DFT results

compound & system & theory & remark & result \\
\hline
bare monoclinic HfO2(001) & C atom (bonded to O and Co, and to O of the surface; one of 2 alike) of intact adsorbed CoCp(CO)2, coverage 0.95 per nm² & r2SCAN ΔSCF on r2SCAN+rVV10 geometries & not checked against measurements; the surface is metastable, as it has a lower form; a bond of the surface opens & initial-state part of the C 1s shift (relative to C bonded to O and Co in gaseous CoCp(CO)2) 1.62 eV \\
bare TiN(100) & C atom (bonded to 2 H and 2 C; one of 2 alike) of intact adsorbed BuNH2, coverage 0.86 per nm² & r2SCAN ΔSCF on r2SCAN+rVV10 geometries & not checked against measurements & initial-state part of the C 1s shift (relative to C bonded to 2 H and 2 C in gaseous BuNH2, a mean over 2 such atoms, after adding the adsorbate-free surface's work function) 0.72 eV \\